Computed values

| Formula | Space group | Theory | Net moment [μB per atom] |
|---|---|---|---|
| CuGa3O5 | P4/nmm | DFT (r2SCAN) | 0.00 |